Am1 Mn1 O1 Te2 (C2/m) by DFT (r2SCAN) -> site-projected magnetic moment of Am 5.71 μB, site-projected magnetic moment of O -0.07 μB
Fe2 Mo1 Pt1 (I4̄m2) by DFT (r2SCAN) -> site-projected magnetic moment of Mo -0.89 μB, site-projected magnetic moment of Pt -0.04 μB
Th3P4-type U₃Sb₄ by r2SCAN+rVV10 -> site-projected magnetic moment of Sb -0.04 μB
K2EuGeSe5 (P21/c) by r2SCAN+rVV10 -> site-projected magnetic moment of Eu 6.82 μB